trigonal ordered NbS1.25Se0.75 (P3m1) was studied in GFN1-xTB (tight binding), where its lowest optical phonon at the zone centre (negative if imaginary) equals -40.41 cm⁻¹.
tetragonal CdK2GeS4 (I-4) was studied in rev-vdW-DF2, where its calculated band gap equals 2.07 eV.
Within r²SCAN, orthorhombic GaAl3Nb4Zr4 (Amm2) (remark: without LO-TO splitting) is found to have a highest zone-center phonon of 334 cm-1.
Within MACE-MPA-0 (machine-learned potential), monoclinic ScYO4 (Cm) (biaxially strained by +2% in the (010) plane, cell otherwise fixed) is found to have an energy relative to the unstrained cell of 10.37 meV/atom and a mean in-plane stress, positive in tension of 6.629 GPa.
Within revPBE0+SOC, Rb4Pt2S2TeSe (Cm) is found to have a calculated smallest direct gap of 3.154 eV.
Within SevenNet-l3i5 (machine-learned potential), trigonal SnInAuCu3 (P3m1) (remark: without LO-TO splitting) is found to have a highest zone-center phonon of 152 cm-1.
Within HISS, monoclinic TlOsOCl4 (C2/m) is found to have a density of states within about 0.2 eV of the Fermi level of 0.272 states/eV per atom.
orthorhombic ordered Mg0.6Zn0.2Cd0.2 (Imm2) (at 1.5 gigapascals) was studied in r²SCAN, where its longest distance from Mg to its first shell of neighbours equals 3.334 Å and its change in volume equals -2.876 %.